## Al1 As1 Se1 Zn1 (space group Pmn2₁, orthorhombic)
HSE06 results
formation energy: -0.74 eV/atom

## Cd1 In1 Li1 Se3 (space group Cm, monoclinic)
r²SCAN+rVV10 results
formation energy: -0.92 eV/atom

## Mn1 Sb1 Se4 (space group P2/m, monoclinic)
r²SCAN+rVV10 results
formation energy: -0.43 eV/atom

## cubic BaSnO3 (space group Pm-3m)
r²SCAN+rVV10 results
formation energy: -2.56 eV/atom

## Ca1 O3 Zn2 (space group Immm, orthorhombic)
r2SCAN results
formation energy: -2.05 eV/atom

## Cd1 Mg2 Y3 (space group P3̄m1, trigonal)
r2SCAN results
formation energy: -0.21 eV/atom

## Ga2 Ge1 Te2 (space group P3m1, trigonal)
r²SCAN+D4 results
formation energy: -0.34 eV/atom

## O32 Si1 Ti15 (space group P1, triclinic)
r2SCAN results
formation energy: -3.24 eV/atom

## Sc4As3Se (space group Cmmm)
PBEsol results
formation energy: -1.53 eV/atom

## Hf3 Sc1 (space group P6₃/mmc, hexagonal), no spin
r2SCAN results
formation energy: 0.01 eV/atom

## Al8 O14 Si1 (space group Pmc2₁, orthorhombic)
r2SCAN results
formation energy: -3.17 eV/atom

## Li15Ge4 (space group I-43d)
r2SCAN results
formation energy: -0.36 eV/atom